Simulation summary

compound; space group; system; method; result
RbBa4Sb3O; I4/mcm, #140; (100)-oriented surface, terminated by 2 Ba, with Sb beneath; r2SCAN+rVV10; displacement of surface barium atoms away from the middle of the slab -0.21 angstrom
Cu3Au-type VPt3; -; (111)-oriented surface, VPt3-terminated, with VPt3 beneath; r2SCAN; "displacement of surface vanadium atoms away from the middle of the slab -0.05 angstrom; displacement of surface platinum atoms away from the middle of the slab -0.02 angstrom"